Simulation summary

orthorhombic LaNTeZn (Pna2₁) by DFT-r2SCAN => net magnetic moment 0.00 μB/atom
monoclinic Cl₉SbSe (C2/m) by r2SCAN+D4 => net magnetic moment 0.00 μB/atom
monoclinic arsenious sulfide (C2) by r2SCAN+rVV10 => net magnetic moment 0.00 μB/atom
tetragonal H₂La₂O₄Ti (I4/mmm) by DFT-r2SCAN => net magnetic moment 0.00 μB/atom